DFT results

Compound, Space group, Functional, Largest local magnetic moment (spin contribution) [μB]
Ba₃RuFe₂O₉, P-3m1, HSEsol, 3.933